formula; space group; case; theory; remark; ionization energy [eV]
InSbO₃; R3m, no. 160; (112̄0)-oriented surface, 5.9 Å thin film; r2SCAN; doubtful: the cells may differ in a second way, such as a distortion that only some of them made, so their differences needn't come from the stated change; 6.82
InI₂; -; film, in (001) orientation,, approx. thickness 11 Å, Br instead of the outermost I; HSE12; -; 6.67
Sr₂Ti₂As₂OF₂; I4/mmm, no. 139; (1 0 0)-oriented surface, 4.0 Å thin film; HSE06; doubtful: this k-mesh is coarse for a metal; 3.58
LaY₄As₅; C2/m, no. 12; (1 0 0)-oriented surface, 11.9 Å thin film; r2SCAN; -; 4.03
GaAlTe₃; Cc, no. 9; (0 1 0)-oriented surface, 18.9 Å thin film; LAK; -; 5.11
Cd2ZnTe3; Cc; (010) surface, 20.2 Å film; r2SCAN; -; 5.49
BiF₃; P3̄c1, no. 165; (0001)-oriented surface, 7.2 Å thin film; LDA; -; 8.83
InGaAsSb; Cm, no. 8; (0 1 0)-oriented surface, 4.3 Å thin film; HSE06; -; 5.40